Computed values

vacant O site with NH introduced, near the interface of amorphous HfO2 on amorphous SiO2, 5.5 angstroms inside the SiO2 (amorphous) from interface 1 / DFT-HSE06 (remark: one site in one model) / net spin moment (charge state +2): 0.00 μB
Ge on Ga's site with added H near the interface of SiO2 on the polar faces of GaN, 3.2 Å into the GaN from interface 1, the Ga face, (0001), of GaN against SiO2 / HISS (remark: one site in one model; not checked against measurements) / passivation reaction energy (negative if exothermic) exchanging atoms with H2 molecules (Fermi level at mid-gap of GaN): 0.74 eV
amorphous In-Ga-Zn oxide (In:Ga:Zn = 2:3:1), O atom (bonded to 3 In and 1 Zn; 2.65 Å from the defect) at an O vacancy with one H 3.4 Å away (charge -1; as H on metal; the missing O was bonded to 2 In, 1 Ga and 1 Zn; the metals nearest to the vacant site are In at 1.5 Å, In at 1.8 Å, In at 2.6 Å, In at 2.8 Å and Ga at 3.4 Å) / DFT-r2SCAN (remark: such values missed their lab check; a learned potential made the glass; metals trap two of the electrons, and in HSE06 such forms are almost never as stable as charge +1) / quadrupole coupling C_Q of ¹⁷O: -3.24 MHz / field-gradient asymmetry η: 0.71
CH3OH* → CH2OH* + H* on acac-precovered Ir(211) (1.6 acac/nm²), 1.82 nm² cell, acac: acetylacetonate / harmonic transition-state theory on r²SCAN+rVV10//rev-vdW-DF2 (remark: the same calculation in rev-vdW-DF2 missed its lab check on clean surfaces' barriers; the layer has a lower arrangement that the search missed; the layer rearranges into a higher form than its reference, and a lower one may exist; the search may have missed a lower arrangement of the layer; any barrier to entering the layer is left out) / log10 of the reaction probability per collision from the gas (300 °C, if the layer doesn't block it): 0.0
beta-Si3N4 in P63/m, Hg on Si's site, charge +1, spin 3/2, about C1 symmetry, nucleus: Si with 4 N at 1.71 to 1.75 Å, 4.2 Å from the atom with the most spin, mean of 2 alike / DFT-HSE06 (remark: the ground state is unsure) / net spin on the atom (in its Voronoi cell): -0.003 electrons / net s spin on the atom (in its PAW sphere): -0.003 electrons / net p spin on the atom (in its PAW sphere): -0.008 electrons / net d spin on the atom (in its PAW sphere): 0.005 electrons
gas-phase ligand exchange Co(Me-amd)2 + BH3 → CoH(Me-amd) + BH2N(C(CH3)(NCH3))(CH3), Me-amd: N,N'-dimethylacetamidinate / PW6B95-D3(BJ)//ωB97X-D3(BJ) (remark: not checked against measurements; a far lower saddle may exist) / transition-state enthalpy at 298 K (relative to the separated reactants, quartet path, step 2 of 2): -72.8 kJ/mol
cubic diamond (C), substitutional magnesium adjacent to substitutional sulfur, most stable geometry for each charge state / DFT-HSE06 / change in formation energy at a hydrostatic volume change of -1.5% (charge +1, Fermi level at the valence band top): 677 meV / change in formation energy at a hydrostatic volume change of +1.5% (charge +1, Fermi level at the valence band top): -665 meV / change in formation energy at -2% biaxial strain in the (001) plane in the most favourable orientation (charge +1, Fermi level at the valence band top): 1712 meV / change in formation energy at +2% biaxial strain in the (001) plane in the most favourable orientation (charge +1, Fermi level at the valence band top): -1377 meV / change in formation energy at -1% strain under uniaxial stress along [110] in the most favourable orientation (charge +1, Fermi level at the valence band top): 293 meV / change in formation energy at +1% strain under uniaxial stress along [110] in the most favourable orientation (charge +1, Fermi level at the valence band top): -470 meV
amorphous Sc2O3, one He atom, at one cell's lowest site, centred 2.1 Å from the nearest atom of the undisturbed glass, closest contact He to Sc 2.14 Å / rev-vdW-DF2 on r²SCAN+rVV10 geometries (remark: not checked against measurements; a learned potential made the glass) / solution energy (from the free gas, negative if bound): 0.60 eV